formula, system, method, remark, result
a-InGaO (In:Ga = 3:1), "O atom (bonded to 2 In and 1 Ga; 2.80 Å from the defect) at interstitial H (charge -1; as H on metal; nearest metals In at 1.8 Å, In at 2.0 Å, Ga at 2.8 Å, In at 3.0 Å and Ga at 3.7 Å)", r2SCAN, "not checked against measurements; a learned potential made the glass; usually not the lowest form at this charge; without the cell's charged background, about 0.2 eV higher per unit of positive charge; with the core hole its sign may differ", "initial-state oxygen 1s core-electron binding energy minus its mean value in the film without defects -0.67 eV; O 1s BE shift (initial state only, same atom, defective minus pristine) -0.26 eV"
reaction Rh(CH3C(O)CHC(CH2)O)(acac)* → Rh(acac)* + CH3C(O)CHC(CH2)O* on Si-terminated MnP-type RhSi(011) (axes b < a < c), acac: acetylacetonate, harmonic transition-state theory on RPBE//rev-vdW-DF2, the surface itself rearranges; the saddle is mainly another motion than the bond's breaking, "log10 of the forward rate constant in s⁻¹ at 200 °C 9.9; log10 of the forward rate constant in s⁻¹ at 300 °C 10.3; log10 of the forward rate constant in s⁻¹ at 400 °C 10.5; log₁₀(k_−1/s⁻¹), reverse step, per site with θ = 1 for each reacting adsorbate, T = 300 °C 2.8"
amorphous-phase InGaZnO4, "O atom (bonded to 2 In, 1 Ga and 1 Zn; 3.10 Å from the defect) at interstitial H (charge +1; as a hydroxyl; nearest metals Zn at 2.2 Å, Zn at 2.4 Å, In at 2.5 Å, Ga at 2.7 Å and Ga at 2.8 Å)", HSE06 on r2SCAN geometries, such values missed their lab check; a learned potential made the glass, C_Q (e²qQ/h) of ¹⁷O 2.75 MHz
gas-phase reaction CH3CH2OH → C2H4 + H2O, -, transition-state theory on ωB97M(2)//PBE0-D3(BJ) with Lindemann falloff, the same calculation in ωB97M-V missed its lab check on main-group rates, "common logarithm of the gas-phase rate coefficient in s⁻¹ at 300 °C, N2 pressure 100 Pa -11.6"